Calculated properties

* reaction Ru(C6H6)* + O* → Ru(cyclo[CCHCHCHCHCH])* + OH* on Ru(10-15): RPBE//rev-vdW-DF2 (remark: this method puts whole depositions too far uphill) ΔE_rxn (species adsorbed separately) 0.60 eV
* the reaction Mo((CH3)3CN)2Cl2* + AlH2* → Mo((CH3)3CN)2Cl* + AlH2Cl* on Mo(110): r²SCAN+rVV10//rev-vdW-DF2 (remark: this method puts whole depositions too far uphill) ΔE_rxn (species adsorbed separately) 0.02 eV